A Mg interstitial defect in tetragonal gallium aluminum antimonide GaAlSb2 (P-4m2) (alloy with ordered site occupancies) was studied in DD-RSH-CAM, where its shortest Mg–Ga bond length, q = +2 equals 2.79 Å.